Calculations on the (0001) surface of Li3Bi (P63/mmc) (4.2 Å film) with PBEsol yield an E_surf of 0.40 J/m^2.